1. hydroxylated α-cristobalite SiO2(101) (single silanols, 4.9 OH/nm²), N atom (in Cl3H2NW; bonded to 2 H and W) of the adsorbed product of the step O-WCl4* + NH3 → O-WCl3(NH2)* + HCl (earlier: WCl5 binds at O-H and loses Cl as HCl), adsorbate coverage of 0.61 per nm²: PBEsol ΔSCF on r2SCAN+rVV10 geometries (remark: not checked against measurements; the product may have lower forms) N 1s binding energy shift relative to N bonded to 3 H in gas-phase NH3 -1.17 eV
2. Si3N4/Al0.25Ga0.75N system (polar Al0.25Ga0.75N orientations), N atom (bonded to 3 Si at 1.71 to 1.77 Å; 5.1 Å from the defect's centre; 3.9 Å into the amorphous Si3N4 from the interface at the metal face (0001) of Al0.25Ga0.75N) at an N vacancy (charge +1; 1.2 Å into the amorphous Si3N4 from the interface at the metal face (0001) of Al0.25Ga0.75N) in a stack: r2SCAN ΔSCF on HSE06 geometries (remark: atoms' shifts narrowly missed their lab check; one small model of the interface; includes this model's interface dipole) N 1s binding energy minus its average over interior sites of the Al0.25Ga0.75N without the defect 0.45 eV
3. hydroxylated m-HfO2(-111) termination (per nm²: 2.3 terminal OH, 2.3 μ-OH, 2.3 H2O), N atom (in C8H25N4Sn; bonded to 2 C and Sn; one of 2 alike) of reacted Sn(NMe2)4 (turned into C8H25N4Sn (with H from the slab, on Hf and O)), adsorbate coverage of 0.76 per nm²: PBEsol ΔSCF on r2SCAN+rVV10 geometries (remark: not checked against measurements; other products may be lower) N 1s BE shift vs. N bonded to 2 C and Sn in Sn(NMe2)4(g) -0.90 eV